Computed values

Formula & Space group & Case & lab value & Method & Remark & Result \\
\hline
φ-AgIn2 & I4/mcm & -3% biaxial strain in the (001) plane & - & GGA-PBEsol & - & lowest zone-centre optic mode frequency (negative when imaginary) 51.82 cm⁻¹ \\
InNbO4 & P2/c & +1.5% shear strain between [100] and [010] & - & PET-MAD-S 1.6 (machine-learned potential) & - & total energy per atom referenced to zero strain 0.404 meV per atom; τ_shear 0.760 GPa \\
niobium gallium antimonide (Nb2GaSb3) & #115 & - & - & GGA-PBEsol & - & volume per atom 19.9 Å³/atom \\
In3Ga3As2Bi4 & Pmm2 & - & - & r²SCAN & without LO-TO splitting & highest phonon wavenumber at q = 0 (without LO–TO splitting) 212 cm⁻¹ \\
ZnCdSb4 & Pc & - & - & PET-OMat-S (machine-learned potential) & - & G_VRH 16.14 GPa; VRH Young's modulus 41.62 GPa; frequency of the highest optical mode at Γ in the computed cell 179.4 cm⁻¹; ZnSb2–CdSb2 mixing energy (Pna21 endmembers as reference) 4.256 meV per atom; ν (Hill average) 0.289; polycrystalline P-wave velocity 3.212 km s⁻¹ \\
TlInH2S2 & #2 & - & - & HSE06+D3(BJ) & - & CBM effective mass 0.29 m_0 \\
Ag2ZnSiS2Se2 & C2 & - & - & HSE & - & volume per atom 22.6 Å³/atom \\
barium magnesium oxide (Ba3MgO4) & #194 & - & - & PET-OMat-S (machine-learned potential) & doubtful: the cell and its end members may not have kept one structure & BaO–MgO mixing energy (P63/mmc endmembers as reference) 318.6 meV per atom \\
ordered VI0.25Br1.75 & #156 & - & - & GW (G₀W₀@r²SCAN) & not the ground state & computed electronic band gap 3.65 eV \\
intermetallic Mo5Cu & #123 & - & - & MACE-MPA-0 (machine-learned potential) & - & formation energy per atom 0.17 eV/atom \\
IrRu3 & Pm-3m & - & - & BLYP & doubtful: it includes the strain energy of another functional's geometry & formation energy per atom 0.08 eV/atom \\
AgCuZnSiTe3Se & #1 & - & - & DFT-LDA & doubtful & CBM effective mass 0.07 m_0 \\
yttrium nickel silicide (Y2Ni2Si) & #71 & constrained to the Sc2Ni2Si lattice & - & GGA-PBEsol & - & electron-phonon interaction constant lambda 0.335; mean free path l_e of conduction electrons at 300 K 5.807 nm \\
Mg3Pd2CuGa3 & P-62m & - & - & PET-OMat-S (machine-learned potential) & - & formation energy per atom -0.45 eV/atom \\
B2 MnPd & - & strained +3.6% in shear between [110] and [001] & unstrained MnPd (CuAuI type, P4/mmm): ordered moment = 4.4 μB (for Mn, 298 K, neutron diffraction) & GGA-PBEsol & not the ground state & density of electronic states g(E) within roughly 0.2 eV on either side of the Fermi level 0.587 states/eV per atom; spin polarisation in the vicinity of the Fermi level -54.78 %; highest spin magnetic moment among all atomic sites 3.934 μB; total energy per atom referenced to zero strain 5.580 meV per atom; τ_shear 3.395 GPa \\
GaAl2As2Sb & #119 & P = 3 GPa & - & GGA-PBEsol & - & computed E_g^dir 1.119 eV \\
calcium zinc oxide (Ca4ZnO5) & #79 & strained +3.6% in shear between [001] and [110] & - & r²SCAN & without LO-TO splitting & highest phonon wavenumber at q = 0 (without LO–TO splitting) 453 cm⁻¹ \\
silver vanadium gallium carbide (AgV4GaC2) & #187 & - & - & r²SCAN & - & density of electronic states g(E) within roughly 0.2 eV on either side of the Fermi level 0.527 states/eV per atom \\
LaRu2SiAs & #107 & P = 2 GPa & - & HISS+SOC & - & computed electronic band gap 0.00 eV \\
CdHg2ZnTeS3 & Amm2 & +6.75% shear strain between [010] and [001] & - & r²SCAN & without LO-TO splitting & highest phonon wavenumber at q = 0 (without LO–TO splitting) 289 cm⁻¹ \\
Bi3SbNb4O16 & #1 & - & - & GGA-PBEsol & doubtful: the cell isn't fully relaxed & mean high-frequency relative permittivity 6.456; orientationally averaged refractive index in the long-wavelength limit 2.541 \\
lanthanum cobalt antimonide (La3CoSb) & #221 & - & - & HISS & - & lowest zone-centre optic mode frequency (negative when imaginary) 66.06 cm⁻¹ \\
HfPbSe3Te & #156 & - & - & r²SCAN+D3(BJ) & - & density of electronic states g(E) within roughly 0.2 eV on either side of the Fermi level 0.160 states/eV per atom \\
RuNiCuGa & F-43m & - & - & HISS & - & C44 127.3 GPa; ν (Hill average) 0.325 \\
ordered Ga0.6Al0.4Sb & #5 & - & - & HSE & - & volume per atom 29.1 Å³/atom \\
Al2Ga2SnSb2Te & #5 & - & - & GGA-PBEsol & doubtful & CBM effective mass 0.15 m_0 \\
Al4NAs2Bi & #82 & - & - & SevenNet-l3i5 (machine-learned potential) & without LO-TO splitting & highest phonon wavenumber at q = 0 (without LO–TO splitting) 536 cm⁻¹ \\
ordered LiGaS1.5Se0.5 & #5 & strained +6.75% in shear between [001] and [010] & - & SCAN & - & computed electronic band gap 3.25 eV \\
GeSi3 & P2/m & - & - & DFT-LDA & doubtful: the gap is so narrow that the bands may be crossed or inverted & computed electronic band gap 0.14 eV \\
Ga2Al2N3P & #156 & - & - & rev-vdW-DF2 & - & density of electronic states g(E) within roughly 0.2 eV on either side of the Fermi level 0.051 states/eV per atom \\
Ta2RuN & P-6m2 & - & - & r²SCAN & - & ρ 14.65 g/cm^3; average distance from each atom to its closest neighbor 2.358 Å; lattice parameter a 2.932 Å; lattice parameter c 7.261 Å; ⟨d_NN⟩ (Ta site, 3-fold coordination) 2.220 Å \\
barium chromium fluoride (BaCrF6) & #166 & - & - & r²SCAN & without LO-TO splitting & highest phonon wavenumber at q = 0 (without LO–TO splitting) 618 cm⁻¹ \\